{"formula": "ferroelectric orthorhombic phase of ZrO2 with 12.5% Ce on cation sites, the dopants filling neighbouring cation layers perpendicular to [010] one after another", "case": "Zr28Ce4O64 cell, zero applied stress, homogeneous P reversal with polar → spacer and spacer → polar layer transformation", "xc": "r²SCAN+rVV10", "remark": "not checked against measurements", "ΔE_sw (switching barrier) [meV per formula unit]": 20.9, "energy difference between the reversed and initial states at fixed dopant positions [meV per formula unit]": 0.0, "spontaneous polarization P_s (half the switched charge along c) [μC/cm²]": 46.1}